1. TeCl [C2/m, No. 12], (001) slab: r²SCAN+rVV10 ionization potential 6.85 eV
2. BeZn4S5 [I-4, No. 82], (120) slab: DFT (r2SCAN) ionization potential 6.41 eV